Simulation summary

MgCp2 adsorbed on a free sheet of graphene, associative (non-dissociative) adsorption at 0.77 nm⁻² by r²SCAN+rVV10 → shortest nonbonded H···C distance between adsorbate H and surface C 2.84 Å
HF adsorbate on Si(111) with a complete Si–CH₃ termination layer, associative (non-dissociative) adsorption at 0.87 nm⁻² by r²SCAN+rVV10 → shortest nonbonded H···C distance between adsorbate H and surface C 2.20 Å, largest Δd(F-H) on adsorption 0.007 Å